r2SCAN with HSE06 band edges predicts that the point defect Pt(Si) in CN4Si2 (Aea2) (Δμ_Pt = 0 eV, Δμ_Si = -2.98 eV, relative to the elemental phases) (remark: the host itself is unstable; the chemical potentials are unsure; an unsure finite-size correction; not checked against measurements) has a formation energy with Fermi level at valence band top (charge -3) of 15.42 eV and a formation energy with Fermi level at valence band top (charge -4) of 20.81 eV.